[r2SCAN] Sn₂GeTe₃ (P3m1): G-modulus = 20 GPa, tensile modulus = 49 GPa
[HSE06] Cd₂YLiTe₄ (P3m1): calculated minimum direct band gap = 1.90 eV
[r2SCAN] W₂AlLiSi₃N₈ (P2₁/m): G-modulus = 91 GPa, tensile modulus = 218 GPa
[r2SCAN] chalcopyrite GaCuSe₂: calculated minimum direct band gap = 0.57 eV [observed: band gap = 1.68 eV (bulk)]
[r2SCAN+rVV10] ScBiS₃ (P2₁/m), temperature: 300: lattice thermal conductivity along the most conductive direction at 300 K (BTE, r2SCAN) = 3.79 W m⁻¹ K⁻¹, lattice contribution to the thermal conductivity at 300 K (directional average, single isotope per element, r2SCAN + BTE) = 2.40 W m⁻¹ K⁻¹, four-phonon contribution to the total scattering rate of heat-carrying phonons at 300 K (BTE, r2SCAN) = 10.9 %, MFP below which phonons contribute 50% of κ_lat at 300 K (r²SCAN, BTE) = 12.6 nm, aa component of the lattice thermal conductivity tensor at 300 K (BTE with r2SCAN force constants) = 1.75 W m⁻¹ K⁻¹, BTE-calculated b-direction phonon thermal conductivity κph at 300 K in r2SCAN = 3.79 W m⁻¹ K⁻¹
[Boltzmann equation in r2SCAN] GdAlB₂O₆ (Ibam), temperature: 300 (remark: without scattering by spins): orientation-averaged phonon thermal conductivity at 300 K from r²SCAN Boltzmann transport calculations = 5.42 W m⁻¹ K⁻¹, minimum over directions of the r2SCAN lattice thermal conductivity (LTC) at 300 K = 4.31 W m⁻¹ K⁻¹, lattice thermal conductivity anisotropy κ_max/κ_min at 300 K (r2SCAN) = 1.5
[linear response in PBEsol] YTe3 (Cmcm): electron-phonon coupling constant = 0.36
[r2SCAN] Ba4Nb3O10 (I4/mmm): magnetic moment per atom = 0.00 Bohr magnetons per atom